Simulation summary

[RPBE//rev-vdW-DF2] step H₂O* + Cl* → HCl* + OH* on Rh(211) with a preadsorbed Cl coverage of 5.6 nm⁻², A = 1.07 nm²: activation energy relative to the separately adsorbed reactants = 1.51 eV, reverse activation barrier from the separately adsorbed products = 0.64 eV, transition-state energy relative to that on the clean surface, both referenced to the gas phase = 1.58 eV
[rev-vdW-DF2] reaction Hf(CH3)2Cp2* + H* → Hf(CH3)2(Cp)* + CpH* on Hf/N-terminated HfN(100) (remark: this method missed its lab check; an adsorbed state has a lower form, perhaps behind a barrier; the saddle is only one stage's, and another may be higher; a lower minimum lies just before the saddle; DFT didn't follow the whole path): activation energy relative to the separately adsorbed reactants = 1.33 eV
[r²SCAN+rVV10//rev-vdW-DF2] elementary step AlCl₂(ads) + CuCl(ads) → AlCl₃(ads) + Cu(ads) on θ-CuAl₂(101) (Al/Cu termination) (remark: the same calculation in rev-vdW-DF2 missed its lab check; only an estimate, as no saddle converged): activation energy relative to the separately adsorbed reactants = 0.44 eV
[rev-vdW-DF2] reaction Al(CH3CH(CH2)CH3)3Cl* + ZrCpCl2* → Al(CH3CH(CH2)CH3)2Cl* + Zr(CH3CH(CH2)CH3)CpCl2* on Al-terminated D023-ZrAl3(110) (remark: this method missed its lab check): activation energy relative to the separately adsorbed reactants = 1.49 eV
[rev-vdW-DF2] surface reaction Al(CH₃)(ads) + H(ads) → Al(ads) + CH₄(ads) on Al/Ru-terminated RuAl(110) (remark: this method missed its lab check): activation energy relative to the separately adsorbed reactants = 1.70 eV
[optB88-vdW//rev-vdW-DF2] reaction NiCl2* + Si* → NiCl* + SiCl* on Ni-terminated δ-Ni2Si(100) (axes b < a < c) precovered with 13.4 Si per nm², A = 1.05 nm² (remark: the same calculation in rev-vdW-DF2 missed its lab check on clean surfaces' barriers; the surface itself rearranges; it may split as it lands; the barrier may be too low, as DFT didn't follow the whole path): activation energy relative to the separately adsorbed reactants = 0.21 eV
[optB88-vdW//rev-vdW-DF2] step MoCl₅* + Zn* → MoCl₄* + ZnCl* on Mo(110) with a preadsorbed Zn coverage of 14.3 nm⁻², A = 1.12 nm² (remark: the same calculation in rev-vdW-DF2 missed its lab check on clean surfaces' barriers; close to its periodic image, so may depend on the cell's size; the path may rise further; only an estimate, as no saddle converged): activation energy relative to the separately adsorbed reactants = 0.19 eV
[r²SCAN+rVV10//rev-vdW-DF2] reaction Cu(P(CH3)3)(acac)* + O* → Cu(P(CH3)3)* + CH3C(O)2CHC(CH3)O* on Cu(111), acac: acetylacetonate (remark: the same calculation in rev-vdW-DF2 missed its lab check; the saddle is only one stage's, and another may be higher; DFT didn't follow the whole path): activation energy relative to the separately adsorbed reactants = 0.72 eV
[RPBE//rev-vdW-DF2] reaction Ru(chd)(CO)3* + O* → Ru(chd)(CO)2* + CO2* on Ru(10-15) precovered with 5.9 O per nm², 1.69 nm² cell, chd: 1,3-cyclohexadiene (remark: a ligand is bound by another atom than usual; the layer rearranges into a higher form than its reference, and a lower one may exist; an adsorbed state may be short-lived; the barrier may be far too high, as the path may not begin at the reactant's lowest pose; the search may have missed a lower arrangement of the layer): activation energy relative to the separately adsorbed reactants = 1.54 eV
[optB88-vdW//rev-vdW-DF2] MoCl₅* + Si* → MoCl₄* + SiCl* at the Si-terminated (110) facet of Mo₃Si with 8.9 Si per nm² already preadsorbed, A = 1.35 nm² (remark: the same calculation in rev-vdW-DF2 missed its lab check on clean surfaces' barriers; it may split as it lands): activation energy relative to the separately adsorbed reactants = 0.68 eV